{"formula": "single molybdenum adatom at a close-packed step of Au(100)", "xc": "RPBE", "remark": "the same calculation in r2SCAN+rVV10 missed its lab check on metal adatoms; the adatom is metastable, as it's lower once it enters or rearranges the surface", "adatom adsorption energy at the lower step edge, referenced to the isolated atom (negative if bound) [eV]": -2.821}